Task: estimate the r2SCAN result for Sr4Co6SeO16 (space group Fmm2).
Answer: largest single-site spin moment (m_max) 2.730 μB

Q: What does MACE-MPA-0 (machine-learned potential) give for PbTiO2S (space group Pmm2) (under 6 GPa) (remark: doubtful: it relaxed to a cell whose proportions differ from the given one's by over 8%)?
A: The V/N is 15.6 Å³/atom.